{"formula": "Al3Ga3N5P", "sg": "P1", "xc": "HSE", "density [g/cm³]": 4.454, "mean distance to the nearest neighbour [Å]": 1.944, "lattice constant a [Å]": 5.634, "lattice constant b [Å]": 5.655, "lattice constant c [Å]": 6.189, "mean distance from Al to its 3 nearest neighbours [Å]": 1.902}
{"formula": "Nb2CoRh", "sg": "C2/m", "xc": "HSE12s+SOC", "remark": "doubtful: the cells may be in different spin or electronic states, so their differences needn't come from the stated change", "density of states within about 0.4 eV of the Fermi level [states/eV per atom]": 0.745}
{"formula": "PdAl2", "sg": "Fm-3m", "case": "Li-on-Al substitution, 1 of 32 replaced", "xc": "MS-PBEl", "remark": "doubtful", "density of states within about 0.4 eV of the Fermi level [states/eV per atom]": 0.352}
{"formula": "tungsten(IV) telluride", "sg": "P-6m2", "case": "two-dimensional structure, 3-layer", "xc": "HISS+SOC", "electron affinity [eV]": 3.62}
{"formula": "H3Sn2PCO3Cl2", "sg": "P-1", "case": "As-on-C substitution, 1 of 4 replaced", "xc": "B1WC", "calculated widest gap near the Fermi level [eV]": 1.689, "calculated gap between filled and empty levels [eV]": 1.279, "net spin moment of the cell [μB]": 1, "largest spin moment on one atom [μB]": 0.149}
{"formula": "Mg2Cd2S3Te", "sg": "R3m", "case": "(11-20) surface, 6.3 Å film", "xc": "HSE", "calculated smallest direct gap [eV]": 2.762}
{"formula": "(1 0 0) FrK2CrO4 surface", "sg": "I-42m", "case": "15.9 Å thin film", "xc": "HSE", "net magnetic moment [μB per atom]": 0.12}
{"formula": "V6RhPd", "sg": "Pm-3", "xc": "r²SCAN", "lattice constant a [Å]": 4.762}
{"formula": "Y2RuPt3Ga4", "sg": "P-4m2", "case": "neutral Ru on the Pt site (5-fold site), 40 atoms/cell", "xc": "optB86b-vdW", "density of states within about 0.4 eV of the Fermi level [states/eV per atom]": 0.521}
{"formula": "(1 0 0) IrCu surface", "sg": "C2/m", "case": "10.7 Å thin film", "xc": "HSE03", "calculated band gap [eV]": 0.00}
{"formula": "(1 1 0) Ti7Nb3 surface", "sg": "C2/m", "case": "13.0 Å thin film", "xc": "HSEsol", "calculated band gap [eV]": 0.00, "measured": "bulk Ti7Nb3 (phase not stated): band gap = 0 eV (a metal, no gap)"}
{"formula": "KB2SbO6", "sg": "R-3", "case": "neutral interstitial O, 40 atoms/cell", "xc": "r²SCAN", "largest shift of a host atom [Å]": 1.242}
{"formula": "SrAu4ZnIn", "sg": "I-4m2", "xc": "GGA-PBEsol", "remark": "without LO-TO splitting", "highest zone-center phonon frequency [cm⁻¹]": 201}
{"formula": "cubic Laves phase TiCo2", "case": "Y-on-Ti substitution, 1 of 8 replaced", "xc": "SOGGA", "density of states within about 0.4 eV of the Fermi level [states/eV per atom]": 1.349}
{"formula": "Bi2FeAlO6", "sg": "R-3", "case": "neutral Fe on the Bi site, 40 atoms/cell", "xc": "r²SCAN", "remark": "not the ground state", "net spin moment of the cell [μB]": 25, "largest spin moment on one atom [μB]": 4.046}
{"formula": "Hf3Ti2VN6", "sg": "P3m1", "case": "Mo substituting for V, 1 in 4", "xc": "GGA-PBEsol", "lattice constant a [Å]": 3.084, "lattice constant c [Å]": 15.00, "mean distance from the doped site to its 6 nearest neighbours [Å]": 2.163, "change in volume per atom [%]": 0.685}